DFT results

crystal & symmetry & system & expt. & method & remark & result \\
\hline
inward diffusion of B at the Cu(111) surface & - & 2.0 B atoms/nm², from its most stable site on the surface to that up to 2.15 Å deep & - & r²SCAN+rVV10 on rescaled rev-vdW-DF2 geometries & not checked against measurements & zero-point-exclusive overall barrier height 0.40 eV \\
electron-induced loss of a singly charged iodine cation from gas-phase AlI2 leaving neutral AlI and 2 free electrons & - & - & - & r²SCAN-D4//ωB97X-D3(BJ) & not checked against measurements & 0 K thermochemical limit for the reaction 12.37 eV \\
hcp Co & P63/mmc & Ru migration by the vacancy mechanism, path: the lowest for long-range travel, on Co's site, paired with a vacancy of Co & - & DFT (PBEsol) & a rival form or path lies close; the same calculation in RPBE missed its lab check & pressure derivative of the migration barrier, dE_m/dP 1.8 Å^3; rate of change of the diffusion barrier with equibiaxial tensile strain in the (001) plane -27 meV/%; minimum strain derivative of the migration barrier over orientations, uniaxial stress along [100] (tensile strain positive) -43 meV/%; maximum strain derivative of the migration barrier over orientations, uniaxial stress along [100] (tensile strain positive) 55 meV/% \\
gas-phase reaction GaH2I → GaHI + H & - & - & - & CCSD(T)//PBE0-D3(BJ) & not checked against measurements & ΔH_diss(298 K) of the bond 326.1 kJ/mol \\
InGaZnO4 in the amorphous phase & - & In atom (neighbours O at 2.09, 2.12, 2.19, 2.20 and 2.20 Å; nearest metal Ga at 2.92 Å; 6.23 Å from the defect) at an O vacancy holding one H (charge 0; as H on metal; the missing O was bonded to 1 In, 1 Ga and 1 Zn; nearest metals Ga at 1.8 Å, Zn at 2.1 Å, In at 2.5 Å, Zn at 2.7 Å and Zn at 3.2 Å) & - & DFT (r2SCAN) & a learned potential made the glass; it may ionize in a larger cell; this form is never the stable one in HSE06 & atomic s spin population ρ_s in the PAW sphere 0.003 electrons; p component of the local spin magnetization in the PAW sphere -0.001 electrons; d component of the site-projected spin magnetisation (PAW sphere) 0.000 electrons \\
beta-Mo2N & - & - & - & RPBE & not checked against measurements; the phonons aren't converged; the lattice has imaginary phonons at 295 K in one or more functionals & product of bulk resistivity and electron mean free path for current along a, with constant mean free path 7.71 ×10⁻¹⁶ Ω m²; c-axis ρ₀λ figure of merit in the constant-mean-free-path approximation 8.61 ×10⁻¹⁶ Ω m²; direction-averaged ρ₀λ product (constant mean free path approximation) 7.99 ×10⁻¹⁶ Ω m² \\
diamond cubic Si & - & substitutional Te atom, total magnetization (μB): 0 for q = +2, 1 for q = +1 & Si (Fd-3m): defect level above the valence band = 0.73 eV (for Te, double donor, Te+/Te2+ (A-center), optical threshold, approximate, photo-ESR), defect level below the conduction band = 0.4112 eV (for Te, double donor, ++/+, substitutional) & hybrid DFT (HSE06) & - & (2+/1+) double donor level above the valence band 0.73 eV; (2+/1+) double donor level below the conduction band 0.41 eV \\
H/Ni(110) with 5.9 H atoms nm⁻² adsorbed on the originally clean surface & - & removal of one surface atom as Ni(g), 0.68 nm² slab cell & - & RPBE//r²SCAN+rVV10 & not checked against measurements; an upper bound; its electronic state is in doubt & E_rem, lowest value among the sites found, any ligands sourced from the surface 4.56 eV \\
beta-SiC & - & Ba atom occupying a Si lattice site & - & hybrid DFT (HSE06) & - & no-phonon line energy for electron trapping by the defect in charge state +2 1.44 eV; E_rel (e⁻ capture at q = +2) 0.44 eV; average phonon energy for electron capture in charge state +2 68 meV; S (Huang–Rhys, lower bound) for e⁻ capture at q = +2 6.5; classical CC-diagram barrier to nonradiative electron trapping by a defect of charge +2 0.57 eV; emission maximum assuming radiative electron capture by a center of charge +2 1.00 eV \\
H-adsorbed bixbyite-phase In2O3(111) (surface density 6.8 H nm⁻², no preadsorbed species) & - & reaction 1/2 H2(g) → H(surface), 1.78 nm² slab cell & - & RPBE//r²SCAN+rVV10 & not checked against measurements; a rebuilt layer, which a real surface needn't reach; electrons probably enter the slab's conduction band, so it's sensitive to the cell and method & average reaction energy from zero to this coverage -0.12 eV; incremental reaction energy, averaged from 4.5 per nm² up to this coverage 0.13 eV \\
intermediate of the gas-phase ligand exchange Ru(EtCp)2 + AlH3 → RuH(EtCp) + AlH2(EtCp) & - & singlet, with both the reactant and the product bonds & - & PBE0-D3(BJ)//ωB97X-D3(BJ) & not checked against measurements & ΔH_298 with respect to the isolated reactants -35.7 kJ/mol \\
thermal (plasma-free) ALD of Ir on Ir(111), IrH(PF3)4 + HCHO chemistry & - & doses: 10 Pa for 2 s then 100 Pa for 10 s, with 5 s purges & - & a mean-field microkinetic model on r²SCAN+rVV10//rev-vdW-DF2 (worse than guessing on published processes) & this model missed its lab check; no growth of Ir, with solid C favoured; that may be false, as this functional puts deposition too far uphill & net Ir atom uptake per ALD cycle at 100 °C 0.00 atoms/nm² \\